Simulation summary

According to mBJ+SOC, PbBeN2 (#122) (fixed BeGeN2 cell) has a calculated smallest direct gap of 1.491 eV.